Task: estimate the AM05 result for PtNi7 [C2/m] (remark: doubtful: it includes the strain energy of another functional's geometry).
Answer: formation energy 0.0 eV per atom

Q: What does DFT-PBE give for the (11-20) surface of PbSnSe2 [R-3m] (17.3 Å film)?
A: The surface energy is 0.2 J/m².

Q: What does AM05 give for H replacing F (HF) in silver subfluoride (Ag2F) [P-3m1] (H doping level: 25%) (remark: doubtful)?
A: The density of states within about 0.4 eV of the Fermi level is 0.152 states/eV per atom.

Task: estimate the rev-vdW-DF2 result for a sheet of CrPS4 [C2/m] (1 layer).
Answer: hole mass (harmonic mean over directions) 1.085 m_e and largest spin moment on one atom 2.779 μB